Calculated properties

Calculations on Ce on Zr's site in HfZrO4 [Cmmm] with DD-RSH-CAM (remark: this charge state isn't settled) yield a Ce–O nearest-neighbour bond length for charge +2 of 2.09 angstrom and a distance of the Ce atom from the lattice site, charge +2 of 0.50 angstrom.